Simulation summary

## reaction Ti(N(CH3)2)2Cl2* → Ti(N(CH3)2)2Cl* + Cl* on Al-terminated Al3Ti(110) precovered with 8.6 Cl per nm², 1.4 nm² surface supercell
rev-vdW-DF2 results
remark: this method missed its lab check on clean surfaces' barriers; the surface itself rearranges; the layer rearranges into a higher form than its reference, and a lower one may exist; may include a further rebuilding of the surface; the layer is metastable; only an estimate, as no saddle converged
activation energy (Ea) relative to the adsorbed reactant state: 1.68 eV
energy of the activated complex relative to the reactant in the gas phase: 1.04 eV

## the aqueous cleavage of the Si-O bond of Si(OSi(OH)3)(OH)2-OSi(OH)3 (a cluster model of SiO2) by water (helped by H3PO4), 3 further explicit waters, etchant at 1 mol/L, associative path
LC-ωPBE-D3(BJ)/SMD//B3LYP-D4 results
remark: this method missed its lab check
ΔG‡(25 °C, largest rise from reactants or any earlier minimum): 73.1 kJ/mol
log10(k_Eyring/s⁻¹) per bond at 25 °C with 1 mol/L etchant: 0.0

## O2* → 2O* step on Ir(211) precovered with methylcyclopentadienyl (MeCp) at 1.6 per nm², 1.82 nm² surface supercell
harmonic transition-state theory on RPBE//rev-vdW-DF2 results
remark: no saddle was found on the path
log10 of the reverse rate coefficient in s⁻¹ per surface site at 300 °C, for unit coverages of the reacting species: -8.8

## bare GaP(110) surface, etch step PF3(g) → F (on 1 Ga) + PF2 (on 1 P) (PF3 breaking its P-F bond), surface unit cell of 1.25 nm²
rev-vdW-DF2//r²SCAN+rVV10 results
remark: not checked against measurements
Ea from the adsorbed state: 0.47 eV
ΔETS (relative to the separated reactants): 0.12 eV
reverse activation barrier, Ea,rev: 0.41 eV
overall activation energy, taken as the largest climb from any state to a later one: 0.47 eV

## low-density non-crystalline InGaZnO4 (mass density 4.75 g/cm³), O atom (neighbours Zn at 1.89 Å (which has 3 O), Zn at 1.96 Å (4 O), Zn at 2.00 Å (4 O), Zn at 2.04 Å (4 O); 2.74 Å from the defect) at an O vacancy (charge +2; the missing O was bonded to 1 In and 3 Zn; nearest metals Zn at 2.0 Å, Zn at 2.5 Å, In at 2.5 Å, Zn at 2.9 Å and Zn at 3.2 Å)
HSE06 on r²SCAN geometries results
remark: such values missed their lab check; a learned potential made the glass
¹⁷O quadrupolar coupling constant C_Q: 2.39 MHz
quadrupole asymmetry parameter η: 0.45

## OH-terminated α-cristobalite SiO2(101) with 4.9 OH nm⁻² as single silanols, reaction O-H* + Pd(acac)2 → O-Pd(acac)* + Hacac (first ligand exchange), 1.63 nm² surface cell
r²SCAN+rVV10 results
zero-point energy correction to the activation barrier from the adsorbed state: -0.04 eV
ZPE contribution to the barrier height measured from the separated reactants: -0.03 eV
ΔZPE_ads (pre-reaction state): 0.01 eV
zero-point contribution to the reaction energy, with reactants and products each at infinite separation: -0.01 eV

## palladium monosilicide (Pnma, orthorhombic), free-standing 1.84 nm thick (001) film, 24 atomic layers, Si termination top and bottom, bulk-truncated d12(Si–Pd) = 0.73 Å
DFT (r2SCAN) results
separation of atomic planes 1 and 2 from the top after relaxation: 0.716 Å
separation of atomic planes 2 and 3 from the top after relaxation: 0.641 Å
separation of atomic planes 3 and 4 from the top after relaxation: 0.650 Å

## HCOOH* → CHOH* + O* on Ru(0001) with 1.9 chd per nm², 1.59 nm² cell, chd: 1,3-cyclohexadiene
RPBE//rev-vdW-DF2 results
remark: an adsorbed state may be short-lived
Ea of the reverse step, with the products adsorbed apart as the reference: 1.21 eV